Compound, Space group, Case, Theory, Lowest optical phonon at the zone centre (negative if imaginary) [cm⁻¹]
Y2FeZnC, No. 123, "uniaxial [110] strain of +3.6%, laterally clamped", HSE12s, 71.56